DFT results

Q: What does HSE06 ΔSCF on r²SCAN+rVV10 geometries give for an Al atom (in C2H8AlN2; bonded to N and C, and to 2 N of the surface) of the adsorbed product of the step N-AlEt2* + N2H4 → N-AlEt(NHNH2)* + C2H6 (earlier: AlEt3 monomer binds at N-H and loses Et as C2H6) on AlN(10-10) surface with every topmost Al capped by one NH2 and every topmost N by one H (surface coverage 1.08 nm⁻²) (remark: its lab check passed, but had no case like this; its calibration, in a metal, may not carry over; the product may have lower forms)?
A: The Al 2p3/2 core ionization energy (relative to the vacuum level of the surface with no adsorbate, calibrated using one experimental peak) is 77.15 eV.

Task: estimate the PBEsol ΔSCF on r²SCAN+rVV10 geometries result for a surface Al atom (bonded to 3 O, and to N of the adsorbate; 0.2 Å below the adsorbate-free surface's top heavy atom) beside intact adsorbed HNMe2 on bare, unpassivated amorphous Al2O3 (surface coverage 0.90 nm⁻²) (remark: one small patch, and a learned potential made the glass; its calibration, in a metal, may not carry over).
Answer: Al 2p3/2 core ionization energy (relative to the vacuum level of the surface with no adsorbate, calibrated using one experimental peak) 79.00 eV

Q: What does r²SCAN ΔSCF on r²SCAN+rVV10 geometries give for a surface Al atom (bonded to 6 Al, and to B of the adsorbate; 0.3 Å above the adsorbate-free surface's top heavy atom) beside the adsorbed product of the step B2H6 → H* + B2H5* (B2H6 dissociates at its B-H bond) on clean Al(111) (surface coverage 0.91 nm⁻²) (remark: its lab check passed, but had no case like this; the product may have lower forms)?
A: The Al 2p3/2 BE (vs. EF, one-point calibration to experiment) is 72.54 eV, the Al 2p3/2 binding energy shift relative to the substrate peak is -0.12 eV, the initial-state contribution to the substrate-referenced aluminum 2p3/2 binding-energy shift is -0.17 eV and the relaxation contribution to the Al 2p3/2 chemical shift with respect to the substrate peak is 0.05 eV.